Q: What does r²SCAN on HSE06 geometries give for the (F_i + V_Si) complex in diamond cubic Si (charge 0, spin 1/2, about Cs symmetry, nucleus: F with 1 Si at 1.64 Å, part of the defect, 2.88 Å from the atom with the most spin)?
A: The spin density integrated over the atom's Voronoi cell is 0.038 electrons.